Calculated properties

1. ZrMoSe$_{4}$ (space group Cm): r2SCAN+D3(BJ) unit cell dimension a 16.50 Å, b-axis lattice constant 3.492 Å, c-axis lattice parameter 12.11 Å, mass density 6.152 g/cm^3, nearest-neighbor distance averaged over all atoms 2.584 Å, conventional unit-cell parameter β 128.9 deg
2. AuCuSeS$_{3}$ (space group P2$_{1}$/m): PBEsol average electron effective mass 0.72 m0
3. HfZr3Pt4Ga2Bi2 (space group C2): HSE06 mass density 11.74 g/cm^3, nearest-neighbor distance averaged over all atoms 2.677 Å, unit cell dimension a 8.952 Å, b-axis lattice constant 12.62 Å, c-axis lattice parameter 6.328 Å, conventional unit-cell parameter β 134.9 deg
4. Pd$_{5}$Ni$_{2}$ (100) surface (space group I4/mmm), 5.4 Å thick film: r2SCAN mean density of states in a window of roughly ±0.2 eV centred on E$_{F}$ 1.076 states/eV per atom, spin polarisation near the Fermi level -57.66 %, maximum site-projected spin moment 1.036 μB
5. Hf$_{3}$ZrN$_{3}$ (11$\bar{2}$0) surface (space group R3m), 8.0 Å thick film: HSE06 mean density of states in a window of roughly ±0.2 eV centred on E$_{F}$ 0.311 states/eV per atom
6. Ag$_{2}$Ga$_{2}$SO$_{3}$ (space group C2): HSE06 (remark: doubtful: the cell and its end members may not have kept one structure) E$_{mix}$ (ref. AgGaS$_{2}$ and AgGaO$_{2}$, both I$\bar{4}$2d) 10.08 meV per atom
7. VRh (100) surface (space group Cmmm), 14.4 Å thick film: vdW-DF WF 4.19 eV
8. CdZn$_{2}$Te$_{3}$ (space group C222$_{1}$), mercury substituting for zinc (HgZn) (site 2 of 2), 1/8 substitution: rev-vdW-DF2 (remark: doubtful: it includes the strain energy of another functional's geometry) substitutional energy 0.71 eV
9. CdHg2SeTe2 (space group Cmc21): Stillinger-Weber (force field) (remark: without LO-TO splitting) highest-frequency Γ mode without LO–TO splitting 234 cm-1
10. RbSbO$_{2}$ (space group C2/c): HSE12s+SOC computed lowest direct bandgap 3.331 eV
11. MgCr$_{5}$Se$_{8}$ (space group I$\bar{4}$m2), sulfur substituting for selenium (SSe) (next to 4 Cr), 1/16 substitution: PBEsol mean density of states in a window of roughly ±0.4 eV centred on E$_{F}$ 0.310 states/eV per atom, spin polarisation near the Fermi level 97.89 %, net magnetic moment of the simulation cell (spin only) 32 μB, maximum site-projected spin moment 3.512 μB
12. TiMoSi4 (space group C2/m): r2SCAN smallest interatomic separation 2.386 Å